{"formula": "arsenic-substituted Al₀.₆₇Sc₀.₃₃N in the layered hexagonal structure held planar, with 2.08% of anion sites occupied by As", "case": "stress-free, one quasi-random Al32Sc16N47As cell", "xc": "DFT-LDA", "remark": "not checked against measurements", "energy relative to the wurtzite phase [meV per formula unit]": 83.3}
{"formula": "polar o-phase (Pca21) Hf₀.₅Zr₀.₅O₂ containing uncompensated O vacancies at a site concentration of 1.56%", "case": "(111) film at -2% biaxial strain, one quasi-random Hf16Zr16O63 cell, uniform polarization reversal with oxygen crossing the cation planes, through Pbcm", "xc": "r2SCAN meta-GGA", "remark": "not checked against measurements", "activation barrier for ferroelectric switching [meV per formula unit]": 137.9, "reaction energy of polarization switching, E_final − E_initial, without dopant rearrangement [meV per formula unit]": 3.2, "½ΔP on switching, c-axis component [μC cm⁻²]": 65.8}
{"formula": "Ga vacancy near the pseudomorphic Al₀.₅Ga₀.₅N/GaN(0001) interface", "case": "4.1 Å into the Al0.5Ga0.5N from interface 1, the Ga face, (0001), of GaN against Al0.5Ga0.5N, at a site bonded to 4 N", "xc": "HISS", "remark": "one site in one model; the same calculation in HSE06 missed its lab check", "energy of the 0/-1 transition level relative to the valence-band edge of GaN [eV]": 1.68, "energy of the -1/-2 transition level relative to the valence-band edge of GaN [eV]": 2.22, "energy of the -2/-3 transition level relative to the valence-band edge of GaN [eV]": 2.64}
{"formula": "an extra Mo atom in silicon-rich hydrogenated amorphous silicon nitride (SiN:H) with 13% H", "case": "charge 0, mean over cells", "xc": "r2SCAN+rVV10 on r2SCAN geometries", "remark": "not checked against measurements; the glass is a bond-switching model; a lower path may be missing", "migration energy barrier to a distance of 10 Å, referenced to the lowest site [eV]": 3.48}
{"formula": "H_Ni defect at a site 3.4 Å under the (100) surface of ferromagnetically ordered Ni", "case": "H sits at the side of the vacancy, whose formation is included", "xc": "BEEF-vdW on rescaled rev-vdW-DF2 geometries", "remark": "the same calculation in rev-vdW-DF2 missed its lab check on pure metals", "energy to substitute H for Ni, with H from ½ H₂(g) and Ni returned to ferromagnetic Ni(s) [eV]": 1.52, "energy change on moving the impurity to this site from an equivalent site 5.2 Å below the surface [eV]": 0.04}
{"formula": "H impurity in a Σ5(001) twist boundary of FCC Cu", "case": "interstitial, 3.13 solute atoms per nm²", "xc": "LAK + Landauer transport", "remark": "the same calculation in r2SCAN missed its lab check on pure metals' clean boundaries; may not be converged", "RA_doped − RA_clean [fΩ m²]": 0.089}
{"formula": "Br-exchanged Ge(100)-(2×1):H (one H per dimer atom) with 4.7 H per nm² converted to Br", "case": "removal of one surface atom as GeBr4(g), 1.28 nm² cell", "xc": "RPBE//r2SCAN+rVV10", "remark": "not checked against measurements; an upper bound", "lowest removal energy found among the sites, with any ligands supplied by the surface [eV]": 2.97}
{"formula": "amorphous In-Ga-Zn oxide (In:Ga:Zn = 1:1:4)", "case": "O atom (neighbours Ga at 1.92 Å (which has 4 O), Zn at 1.96 Å (4 O), Zn at 2.03 Å (3 O), Zn at 2.15 Å (5 O); 2.89 Å from the defect) at an O vacancy (charge 0; the missing O was bonded to 1 Ga and 2 Zn; nearest metals Ga at 1.5 Å, Zn at 1.7 Å, Zn at 2.2 Å, Zn at 3.1 Å and Zn at 3.2 Å), 1 eV broadening, energy scale calibrated to ZnO's measured peak", "xc": "LAK with a full core hole on r2SCAN geometries", "remark": "such values missed their lab check; a learned potential made the glass", "O K-edge absorption onset at a cross section of 0.25 Mb [eV]": 531.89, "normalized first moment of the O K-edge XAS spectrum over 528–548 eV [eV]": 538.57, "O K-edge NEXAFS peak position (1st of 3) [eV]": 535.4, "energy position of oxygen K-edge XANES peak 2 of 3 [eV]": 537.1, "O K-edge absorption peak energy (3rd of 3 peaks) [eV]": 540.0}
{"formula": "cubic BN", "case": "Siᵢ center, charge +2, no free-carrier scattering", "xc": "PBEsol (partly with r2SCAN force constants) + T-matrix and Boltzmann transport", "remark": "the same calculation in r2SCAN missed its lab check on dopants that give free carriers; the defect's scattering is probably a little low; from a small supercell, whose images affect the defect strongly", "300 K lattice thermal conductivity at a defect density of 1E17 cm-3 [W/(m·K)]": 862, "lattice component of the thermal conductivity at 300 K with 1 × 10¹⁸ defects per cm³ [W/(m·K)]": 811, "phonon thermal conductivity at 300 K and a defect density of 1 × 10¹⁹ cm⁻³ [W/(m·K)]": 575, "300 K lattice thermal conductivity at a defect density of 1E20 cm-3 [W/(m·K)]": 229}
{"formula": "zinc blende AlN co-doped with 12.5% Li and 12.5% Ta on the cation sites", "case": "stress-free, one quasi-random Al36Li6Ta6N48 cell", "xc": "r2SCAN+rVV10", "effective coordination number around Al": 3.9, "average bond length of Al [Å]": 1.890, "effective coordination number around Ta": 3.9, "average bond length of Ta [Å]": 1.935, "effective coordination number around Li": 3.7, "average bond length of Li [Å]": 2.040}
{"formula": "intact Si–O bond close to the SiO₂/GaN(11̄00) interface", "case": "1.3 Å into the amorphous SiO2 from interface 1, total charge 0, reaction: among the atoms of Si-O + a free H atom, a step that forms O-H", "xc": "LC-ωPBE", "remark": "one path at one site in one model; a more direct path may be much lower; not checked against measurements", "barrier for the forward reaction [eV]": 1.47}
{"formula": "superlattice of alternating (001) layers of perovskite BaTiO₃ and BaZrO₃", "case": "3 and 1 cation planes in turn, stress-free", "xc": "DFT (PBEsol)", "remark": "not checked against measurements", "energy with respect to 0.75 BaTiO₃ + 0.25 BaZrO₃ in their perovskite phases [meV per formula unit]": 33.0}